Simulation summary

1. HfPd14In in P4/mmm: DFT (r2SCAN) CIE 1976 lightness 81, a* coordinate in CIELAB color space 2, CIE b* 2, CIE 1976 a,b chroma 3
2. Ca2Ga7Ge in P-4m2: DFT (r2SCAN) CIE 1976 lightness 82, a* coordinate in CIELAB color space 2, CIE b* -2, CIE 1976 a,b chroma 3
3. MoPd2Au in R-3m: DFT (r2SCAN) CIE 1976 lightness 83, a* coordinate in CIELAB color space 2, CIE b* 1, CIE 1976 a,b chroma 2
4. B1 thorium monoselenide: r2SCAN+rVV10 CIE 1976 lightness 83, a* coordinate in CIELAB color space 0.00, CIE b* 40, CIE 1976 a,b chroma 40
5. Ca2NiGa2 in C2/m: DFT (r2SCAN) CIE 1976 lightness 82, a* coordinate in CIELAB color space 0.00, CIE b* 8, CIE 1976 a,b chroma 8
6. Sc10Ge3Si3 in P-62m: DFT (r2SCAN) CIE 1976 lightness 76, a* coordinate in CIELAB color space -1, CIE b* 4, CIE 1976 a,b chroma 4
7. Sr4Pt3Bi8 in P-4m2: r2SCAN+rVV10 CIE 1976 lightness 79, a* coordinate in CIELAB color space 4, CIE b* 18, CIE 1976 a,b chroma 18
8. Cu2FeAl in P4/mmm: DFT (r2SCAN) CIE 1976 lightness 84, a* coordinate in CIELAB color space 3, CIE b* 0.00, CIE 1976 a,b chroma 3
9. Mg3AgAu5 in P63/mcm: DFT (r2SCAN) CIE 1976 lightness 91, a* coordinate in CIELAB color space 2, CIE b* 6, CIE 1976 a,b chroma 6
10. Mo3Ir in Pm-3n: DFT (r2SCAN) CIE 1976 lightness 86, a* coordinate in CIELAB color space 0.00, CIE b* 2, CIE 1976 a,b chroma 2
11. Ba3ScIn4 in P4/mmm: DFT (r2SCAN) CIE 1976 lightness 78, a* coordinate in CIELAB color space 3, CIE b* 6, CIE 1976 a,b chroma 7
12. In4Sb3Se in I-42m: r2SCAN+rVV10 CIE 1976 lightness 67, a* coordinate in CIELAB color space -2, CIE b* -4, CIE 1976 a,b chroma 4
13. Ca2AgGe2 in C2/m: DFT (r2SCAN) CIE 1976 lightness 72, a* coordinate in CIELAB color space -2, CIE b* -4, CIE 1976 a,b chroma 5
14. NaZn13 in Fm-3c: DFT (r2SCAN) CIE 1976 lightness 87, a* coordinate in CIELAB color space 1, CIE b* -1, CIE 1976 a,b chroma 2
15. La3Ga4Si4 in C2/m: DFT (r2SCAN) CIE 1976 lightness 78, a* coordinate in CIELAB color space 2, CIE b* 1, CIE 1976 a,b chroma 2
16. Zr2B3 in Cmcm: DFT (r2SCAN) CIE 1976 lightness 75, a* coordinate in CIELAB color space 0.00, CIE b* 1, CIE 1976 a,b chroma 1
17. Mg5IrAu in P4/mmm: DFT (r2SCAN) CIE 1976 lightness 83, a* coordinate in CIELAB color space 3, CIE b* 5, CIE 1976 a,b chroma 6
18. FrKPo4 in P4/mmm: r2SCAN+rVV10 CIE 1976 lightness 87, a* coordinate in CIELAB color space 0.00, CIE b* 0.00, CIE 1976 a,b chroma 0.00
19. NiGe in C2/m: DFT (r2SCAN) CIE 1976 lightness 78, a* coordinate in CIELAB color space -1, CIE b* 8, CIE 1976 a,b chroma 8
20. ZrMn2Ga5 in I4/mmm: DFT (r2SCAN) CIE 1976 lightness 80, a* coordinate in CIELAB color space 0.00, CIE b* 2, CIE 1976 a,b chroma 2
21. ScTiAl6 in P4/mmm: DFT (r2SCAN) CIE 1976 lightness 80, a* coordinate in CIELAB color space -3, CIE b* 1, CIE 1976 a,b chroma 3
22. Ti5GeSb3 in P63/mcm: DFT (r2SCAN) CIE 1976 lightness 73, a* coordinate in CIELAB color space 2, CIE b* 0.00, CIE 1976 a,b chroma 2
23. HfRh5Si in P4/mmm: DFT (r2SCAN) CIE 1976 lightness 77, a* coordinate in CIELAB color space 5, CIE b* -5, CIE 1976 a,b chroma 7
24. LaTiAs in P4/nmm: DFT (r2SCAN) CIE 1976 lightness 71, a* coordinate in CIELAB color space 1, CIE b* 9, CIE 1976 a,b chroma 9
25. IrB (iridium monoboride) in P63/mmc: DFT (r2SCAN) CIE 1976 lightness 72, a* coordinate in CIELAB color space 0.00, CIE b* -1, CIE 1976 a,b chroma 1
26. CaRh6GeAs3 in P-6m2: DFT (r2SCAN) CIE 1976 lightness 77, a* coordinate in CIELAB color space 1, CIE b* -2, CIE 1976 a,b chroma 3
27. Sc4Pd3Al in P4/mmm: DFT (r2SCAN) CIE 1976 lightness 74, a* coordinate in CIELAB color space -1, CIE b* 14, CIE 1976 a,b chroma 14
28. RhIn2Sn in Cmcm: DFT (r2SCAN) CIE 1976 lightness 82, a* coordinate in CIELAB color space -2, CIE b* 2, CIE 1976 a,b chroma 3
29. CrNiRuRh in Pmmm: DFT (r2SCAN) CIE 1976 lightness 86, a* coordinate in CIELAB color space 0.00, CIE b* -1, CIE 1976 a,b chroma 1
30. CaMgNi2Ge2 in P-3m1: DFT (r2SCAN) CIE 1976 lightness 74, a* coordinate in CIELAB color space 4, CIE b* 15, CIE 1976 a,b chroma 16
31. LaAg in Pnma: DFT (r2SCAN) CIE 1976 lightness 79, a* coordinate in CIELAB color space 3, CIE b* 8, CIE 1976 a,b chroma 9
32. Sr2CaAu in Cmcm: DFT (r2SCAN) CIE 1976 lightness 86, a* coordinate in CIELAB color space -1, CIE b* 7, CIE 1976 a,b chroma 7